- ordered GeTe0.5Se0.5 in Pm, monoclinic: PW91 (remark: doubtful: it includes the strain energy of another functional's geometry) energy of mixing ΔE_mix (reference states: GeTe and GeSe, both in space group R3m) 16.67 meV atom⁻¹
- Ge4TeSe3 in R3m: DFT-PBEsol (remark: doubtful: it includes the strain energy of another functional's geometry) energy of mixing ΔE_mix (reference states: GeTe and GeSe, both in space group R3m) 20.22 meV atom⁻¹